First-principles data

Compound, Case, Functional, Remark, Result
aqueous oxidation of the Si-Sb bond of SiH2(OH)-SbH2 (a cluster model of antimony-doped silicon) by H2O2 with HCl, "extra explicit H2O: 3, etchant: 1 M and preassociated, oxidation: multistep", ωB97M-V/SMD//B3LYP-D4, this method missed its lab check, "relative Gibbs energy of the pre-reactive complex (25 °C, separated reactants as zero) 20.1 kJ mol⁻¹; Gibbs free energy of the first transition state (Si-O bond formation and H transfer) relative to the separated reactants at 25 °C 67.9 kJ mol⁻¹; G(adduct intermediate) − G(separated reactants) at 25 °C 46.1 kJ mol⁻¹; ΔG of the product complex vs. separated reactants (25 °C) -450.0 kJ mol⁻¹"
reaction in water of the HF2⁻ anion with the silicon nitride model compound SiF3-N(SiH3)2 to break the Si–N bond, "microsolvated by 6 extra waters, 1 mol/L etchant, associative route", r²SCAN-D4/SMD//B3LYP-D4, this method missed its lab check, "relative Gibbs energy of the pre-reactive complex (25 °C, separated reactants as zero) 30.6 kJ mol⁻¹; Gibbs free energy of the first intermediate (adduct) relative to the separated reactants at 25 °C -23.7 kJ mol⁻¹; ΔG(separated reactants → TS2) for Si–F bond formation with transfer of H at 25 °C 4.5 kJ mol⁻¹; ΔG of the second intermediate vs. separated reactants (adduct, 25 °C) -30.2 kJ mol⁻¹; Gibbs free energy of TS3 (2 H transfers) relative to the separated reactants at 25 °C -14.9 kJ mol⁻¹; G(INT3, adduct) − G(separated reactants) at 25 °C -60.7 kJ mol⁻¹"
the aqueous cleavage of the Si-O bond of Si(CH2OH)(OH)2-OSiH3 (a cluster model of a low-k film or a silane's monolayer) by HF with H3O⁺, "3 further explicit waters, etchant at 1 mol/L, its parts already together, associative path", PBE0-D3(BJ)/SMD//B3LYP-D4, this method missed its lab check, "relative Gibbs energy of the pre-reactive complex (25 °C, separated reactants as zero) 7.8 kJ mol⁻¹; Gibbs free energy of the first transition state (Si-F bond formation and H transfer) relative to the separated reactants at 25 °C 46.8 kJ mol⁻¹; Gibbs free energy of the first intermediate (adduct) relative to the separated reactants at 25 °C 41.9 kJ mol⁻¹; ΔG of the second intermediate vs. separated reactants (adduct, 25 °C) 28.7 kJ mol⁻¹; ΔG of the product complex vs. separated reactants (25 °C) 5.7 kJ mol⁻¹"
wet-chemical Si-H bond oxidation by aqueous H2SO5 in a Si(GeH3)3-H cluster representing SiGe, "concerted oxidation pathway, 3 extra explicit waters, 1 mol L⁻¹ pre-associated etchant", ωB97M-V/C-PCM//B3LYP-D4, this method missed its lab check, "relative Gibbs energy of the pre-reactive complex (25 °C, separated reactants as zero) 40.0 kJ mol⁻¹; ΔG of the product complex vs. separated reactants (25 °C) -386.2 kJ mol⁻¹"